Simulation summary

Task: estimate the r2SCAN+rVV10 result for ZnSb2O3Cl2 in Pnma.
Answer: effective hole mass for density of states calculations 6.6 m_0, hole effective density of states (Nv) at room temperature 4.2e+20 cm^-3 and energy separation between the two highest valence bands 0.00 eV

Task: estimate the r2SCAN+rVV10 result for GeAsSe in C2/m.
Answer: effective hole mass for density of states calculations 1.3 m_0, hole effective density of states (Nv) at room temperature 3.9e+19 cm^-3 and energy separation between the two highest valence bands 0.04 eV